First-principles data

Q: What does ωB97M-V//ωB97X-D3(BJ) give for the gas-phase dissociation IrCl2⁻ → IrCl⁻ + Cl (remark: not checked against measurements; a ground state's spin is unsure)?
A: The ΔE_diss(0 K) is 5.20 eV.

Q: What does ωB97M-V//ωB97X-D3(BJ) give for the gas-phase dissociation Se(OH)(OiPr)⁺ → Se(OH)⁺ + OiPr (remark: not checked against measurements; the ion is at best metastable)?
A: The ΔE_diss(0 K) is 3.38 eV.